First-principles data

At the LDA (VWN) level, Sc$_{4}$Sb$_{3}$Te (space group Cmmm) shows a D(E) averaged from about 0.4 eV below to about 0.4 eV above E$_{F}$ of 0.392 states/eV per atom.

According to DFT-PBEsol, the $\mathrm{Fe_{Mo}}$ defect (15-fold site) in Mo$_{4}$Ni$_{3}$ (space group Cmmm) (sublattice concentration 1/16) (remark: doubtful: the cells may be in different spin or electronic states, so their differences needn't come from the stated change) has a D(E) averaged from about 0.4 eV below to about 0.4 eV above E$_{F}$ of 1.107 states/eV per atom.

According to DFT-PBEsol, the $\mathrm{Ta_{Ir}}^{0}$ defect in TaIrSi (space group Pnma) (24-atom simulation cell) has a D(E) averaged from about 0.4 eV below to about 0.4 eV above E$_{F}$ of 0.414 states/eV per atom.

According to TASK, the $\mathrm{C_{i}}^{0}$ defect in Ta$_{2}$Mo (space group P$\bar{3}$m1) (36-atom simulation cell) has a D(E) averaged from about 0.4 eV below to about 0.4 eV above E$_{F}$ of 0.788 states/eV per atom.

At the DFT-PBEsol level, the $\mathrm{V_{Ag}}^{0}$ defect in CaAg$_{2}$IrF$_{8}$ (space group P2/m) (36-atom simulation cell) shows a D(E) averaged from about 0.4 eV below to about 0.4 eV above E$_{F}$ of 0.489 states/eV per atom, a spin polarization near the Fermi level of -37.48 %, a total magnetic moment per cell of 3.91 Bohr magnetons and a maximum spin magnetic moment on a single atom of 0.544 Bohr magnetons.

According to HISS, Sb substituting for Sn in SrCaNi4Sn2 (space group P-6m2) (1 in 8) has a D(E) averaged from about 0.4 eV below to about 0.4 eV above E$_{F}$ of 0.421 states/eV per atom.

At the DFT-PBEsol level, the $\mathrm{Al_{Zn}}$ defect in MgZnRhO$_{4}$ (space group Imma) (sublattice concentration 1/4) shows a D(E) averaged from about 0.4 eV below to about 0.4 eV above E$_{F}$ of 0.536 states/eV per atom, a spin polarization near the Fermi level of -6.84 %, a total magnetic moment per cell of 0.691 Bohr magnetons and a maximum spin magnetic moment on a single atom of 0.177 Bohr magnetons.

According to DFT-PBEsol, the $\mathrm{Mo_{As}}$ defect in Cu$_{3}$AsS$_{4}$ (space group P$\bar{4}$3m) (sublattice concentration 1/4) has a D(E) averaged from about 0.4 eV below to about 0.4 eV above E$_{F}$ of 0.332 states/eV per atom.

According to DFT-PBEsol, a neutral N vacancy (next to 3 Mg, 2 Nb and 1 Zr) in Mg4ZrNb3N8 (space group R-3m) (32-atom cell) has a D(E) averaged from about 0.4 eV below to about 0.4 eV above E$_{F}$ of 0.291 states/eV per atom.

At the r2SCAN+SOC level, the $\mathrm{Y_{Sr}}$ defect (15-fold site) in Sr$_{3}$Cu$_{4}$Al$_{2}$ (space group C2/m) (sublattice concentration 1/9) shows a D(E) averaged from about 0.4 eV below to about 0.4 eV above E$_{F}$ of 0.474 states/eV per atom.

At the HSE03 level, CaNi$_{2}$SiAs (space group I4mm) shows a D(E) averaged from about 0.4 eV below to about 0.4 eV above E$_{F}$ of 0.452 states/eV per atom.

According to DFT-r2SCAN, LaPt$_{4}$CuGa$_{2}$ (space group R$\bar{3}$m) has a D(E) averaged from about 0.4 eV below to about 0.4 eV above E$_{F}$ of 0.397 states/eV per atom.